DFT (r2SCAN) gives BaMo2As2 [I4/mmm] a DOS within ~0.2 eV of E$_F$ of 0.540 states/eV per atom.